| crystal | symmetry | case | theory | remark | result |
|---|---|---|---|---|---|
| alpha-Al2O3 | R-3c | C on O's site next to C on O's site, charge 0, spin 1, about C1 symmetry, nucleus: Al with 5 O at 1.86 to 2.01 Å and 1 C at 1.98 Å, 1.98 Å from the atom with the most spin, mean of 2 alike | DFT-HSE06 | - | ²⁷Al CQ -7.46 MHz; EFG asymmetry parameter η 0.78; spin density integrated over the atom's Voronoi cell 0.067 electrons; spin-up minus spin-down s occupation in the atom's PAW sphere 0.017 electrons; integrated p spin density inside the atomic PAW sphere 0.025 electrons; atomic d spin population ρd (PAW sphere) 0.012 electrons |
| surface-hydroxylated anatase TiO2(001) (4.7 OH_t/nm²) | - | Cl atom (bonded to Mo) of intact adsorbed MoO2Cl2, coverage 0.78 per nm² | r²SCAN+rVV10 | the real surface's full reconstruction is left out | r(Cl-Mo) 2.26 angstrom; height above the topmost non-hydrogen atom of the adsorbate-free surface 2.9 angstrom |